DFT results

Calculations on orthorhombic BaRuSb₂ [Cmcm] with r²SCAN+rVV10 yield a mean Bader charge on barium atoms of 1.26 e, a mean Bader charge on ruthenium atoms of -0.62 e and a mean Bader charge on antimony atoms of -0.32 e.
Calculations on cubic Ni₂₁In₂P₆ [Fm-3m] with r2SCAN yield a mean Bader charge on nickel atoms of 0.05 e, a mean Bader charge on indium atoms of 0.66 e and a mean Bader charge on phosphorus atoms of -0.39 e.
With r2SCAN, we obtain for tetragonal ordered Mg₀.₅Hg₀.₅SiAs₂ [I-4] a mean Bader charge on magnesium atoms of 1.60 e, a mean Bader charge on mercury atoms of 0.14 e, a mean Bader charge on silicon atoms of 1.34 e and a mean Bader charge on arsenic atoms of -1.11 e.
Calculations on trigonal CsNaPuF₆ [P-31c] with r²SCAN+U yield a mean Bader charge on cesium atoms of 0.95 e, a mean Bader charge on sodium atoms of 0.91 e, a mean Bader charge on plutonium atoms of 2.72 e and a mean Bader charge on fluorine atoms of -0.76 e.
With r2SCAN, we obtain for orthorhombic Y₆Cu₂Zn [Immm] a mean Bader charge on yttrium atoms of 1.04 e, a mean Bader charge on copper atoms of -1.95 e and a mean Bader charge on zinc atoms of -2.33 e.
With r²SCAN+rVV10, we obtain for monoclinic K₂TcBr₂Cl₄ [C2/m] a mean Bader charge on potassium atoms of 0.88 e, a mean Bader charge on technetium atoms of 1.62 e, a mean Bader charge on bromine atoms of -0.51 e and a mean Bader charge on chlorine atoms of -0.59 e.
With r2SCAN, we obtain for cubic Cs₂AgScF₆ [Fm-3m] a mean Bader charge on cesium atoms of 0.92 e, a mean Bader charge on silver atoms of 0.80 e, a mean Bader charge on scandium atoms of 2.22 e and a mean Bader charge on fluorine atoms of -0.81 e.
With r²SCAN+rVV10, we obtain for triclinic C₂₀H₂₀N₂O₈ [P-1] a mean Bader charge on carbon atoms of 0.43 e, a mean Bader charge on hydrogen atoms of 0.21 e, a mean Bader charge on oxygen atoms of -1.25 e and a mean Bader charge on nitrogen atoms of -1.40 e.
With r2SCAN, we obtain for trigonal Sc₃MgIr₈ [P3m1] a mean Bader charge on scandium atoms of 1.68 e, a mean Bader charge on magnesium atoms of 1.64 e and a mean Bader charge on iridium atoms of -0.83 e.
With r2SCAN, we obtain for monoclinic TaNbNiP [P2₁/m] a mean Bader charge on tantalum atoms of 1.17 e, a mean Bader charge on niobium atoms of 1.12 e, a mean Bader charge on nickel atoms of -0.93 e and a mean Bader charge on phosphorus atoms of -1.36 e.
With r2SCAN, we obtain for trigonal Mg₂Ag₁₂Ga₇ [P-3] a mean Bader charge on magnesium atoms of 1.56 e, a mean Bader charge on silver atoms of -0.24 e and a mean Bader charge on gallium atoms of -0.03 e.
Calculations on trigonal Cs₂RbI₃ [P-3m1] with r²SCAN+rVV10 yield a mean Bader charge on cesium atoms of 0.81 e, a mean Bader charge on rubidium atoms of 0.83 e and a mean Bader charge on iodine atoms of -0.82 e.
Calculations on monoclinic Tl₃PaI₂Cl₆ [C2/m] with r²SCAN+rVV10 yield a mean Bader charge on thallium atoms of 0.70 e, a mean Bader charge on protactinium atoms of 2.65 e, a mean Bader charge on iodine atoms of -0.60 e and a mean Bader charge on chlorine atoms of -0.60 e.
Calculations on orthorhombic KCuBr₂ [Cmcm] with r²SCAN+rVV10 yield a mean Bader charge on potassium atoms of 0.85 e, a mean Bader charge on copper atoms of 0.51 e and a mean Bader charge on bromine atoms of -0.68 e.
With r2SCAN, we obtain for triclinic BaCu₂F₈ [P-1] a mean Bader charge on barium atoms of 1.79 e, a mean Bader charge on copper atoms of 1.74 e and a mean Bader charge on fluorine atoms of -0.66 e.
With r2SCAN, we obtain for tetragonal Zr₃Cu [P4/mmm] a mean Bader charge on zirconium atoms of 0.42 e and a mean Bader charge on copper atoms of -1.26 e.
With r2SCAN, we obtain for triclinic NiPt₂Cu₄ [P1] a mean Bader charge on nickel atoms of 0.19 e, a mean Bader charge on platinum atoms of -0.50 e and a mean Bader charge on copper atoms of 0.20 e.
With r2SCAN, we obtain for triclinic Mg₂Pd₁₃ [P-1] a mean Bader charge on magnesium atoms of 1.61 e and a mean Bader charge on palladium atoms of -0.25 e.
With r2SCAN, we obtain for tetragonal VCrPd₁₄ [P4/mmm] a mean Bader charge on vanadium atoms of 1.32 e, a mean Bader charge on chromium atoms of 1.06 e and a mean Bader charge on palladium atoms of -0.17 e.
With r²SCAN+rVV10, we obtain for rhombohedral CoSc₇I₁₂ [R-3] a mean Bader charge on cobalt atoms of -2.85 e, a mean Bader charge on scandium atoms of 1.58 e and a mean Bader charge on iodine atoms of -0.68 e.
With r²SCAN+rVV10, we obtain for C18H32CdN6O6S2 [P-1] a mean Bader charge on nitrogen atoms of -1.14 e, a mean Bader charge on hydrogen atoms of 0.16 e, a mean Bader charge on cadmium atoms of 1.20 e, a mean Bader charge on carbon atoms of 0.11 e, a mean Bader charge on oxygen atoms of -1.41 e and a mean Bader charge on sulfur atoms of 3.41 e.
Calculations on monoclinic ScZrMo₂C₃ [Cm] with r2SCAN yield a mean Bader charge on scandium atoms of 1.67 e, a mean Bader charge on zirconium atoms of 1.78 e, a mean Bader charge on molybdenum atoms of 0.90 e and a mean Bader charge on carbon atoms of -1.75 e.
Calculations on CsLi2CeCl6 [R-3] with r²SCAN+U yield a mean Bader charge on cesium atoms of 0.90 e, a mean Bader charge on lithium atoms of 0.92 e, a mean Bader charge on cerium atoms of 2.09 e and a mean Bader charge on chlorine atoms of -0.81 e.
Calculations on monoclinic Rb₃GeSe₃ [C2/m] with r²SCAN+rVV10 yield a mean Bader charge on rubidium atoms of 0.80 e, a mean Bader charge on germanium atoms of 0.78 e and a mean Bader charge on selenium atoms of -1.06 e.
With r2SCAN, we obtain for Ti2MnCoIr2Ga2 [P-4m2] a mean Bader charge on titanium atoms of 1.43 e, a mean Bader charge on manganese atoms of 0.39 e, a mean Bader charge on cobalt atoms of -0.14 e, a mean Bader charge on iridium atoms of -1.80 e and a mean Bader charge on gallium atoms of 0.25 e.
Calculations on trigonal Ca₂Mg₁₂In₇ [P-3] with r2SCAN yield a mean Bader charge on calcium atoms of 1.32 e, a mean Bader charge on magnesium atoms of 1.37 e and a mean Bader charge on indium atoms of -2.73 e.
With r²SCAN+rVV10, we obtain for tetragonal Zn₂AlTe₄ [P-42m] a mean Bader charge on zinc atoms of 0.55 e, a mean Bader charge on aluminum atoms of 1.98 e and a mean Bader charge on tellurium atoms of -0.77 e.
With r²SCAN+U, we obtain for Sr4CuRu3O12 [I4/mmm] a mean Bader charge on strontium atoms of 1.65 e, a mean Bader charge on copper atoms of 1.35 e, a mean Bader charge on ruthenium atoms of 2.02 e and a mean Bader charge on oxygen atoms of -1.17 e.
Calculations on monoclinic Ba₆Ga₃O [P2₁] with r2SCAN yield a mean Bader charge on barium atoms of 1.05 e, a mean Bader charge on gallium atoms of -1.62 e and a mean Bader charge on oxygen atoms of -1.47 e.
With r²SCAN+rVV10, we obtain for C16H16N4 [P-1] a mean Bader charge on carbon atoms of 0.24 e, a mean Bader charge on hydrogen atoms of 0.08 e and a mean Bader charge on nitrogen atoms of -1.28 e.
With r2SCAN, we obtain for rhombohedral Ca₂Rh₂Zn₁₅ [R-3m] a mean Bader charge on calcium atoms of 1.38 e, a mean Bader charge on rhodium atoms of -0.69 e and a mean Bader charge on zinc atoms of -0.09 e.
Calculations on orthorhombic La₃Zn₂Ga₉ [Immm] with r2SCAN yield a mean Bader charge on lanthanum atoms of 1.36 e, a mean Bader charge on zinc atoms of -0.19 e and a mean Bader charge on gallium atoms of -0.41 e.